DFT-PBEsol gives orthorhombic Pt₂FePd (Imm2) a magnetic moment per atom of 0.97 Bohr magnetons per atom.

DFT-PBEsol predicts that hexagonal CoIrSi (P6₃/mmc) (on the lattice of CoNiSi) has a magnetic moment per atom of 0.00 Bohr magnetons per atom.

LDA (VWN) gives cubic TaRuCoGa (F-43m) a magnetic moment per atom of 0.18 Bohr magnetons per atom.

DFT-r2SCAN predicts that monoclinic Fe₂Pt₆CuAg (Cm) has a magnetic moment per atom of 0.82 Bohr magnetons per atom.

DFT-r2SCAN gives orthorhombic Fe₂CoPd (Cmmm) a magnetic moment per atom of 1.99 Bohr magnetons per atom.

DFT (LDA) gives rhombohedral CsOsF₆ (R-3m) a magnetic moment per atom of 0.38 Bohr magnetons per atom.

WC gives tetragonal Ni₅Co₂Sn (I4/mmm) a magnetic moment per atom of 0.65 Bohr magnetons per atom.

DFT-PBEsol gives cubic CrCu₃Te₄ (P-43m) a magnetic moment per atom of 0.12 Bohr magnetons per atom.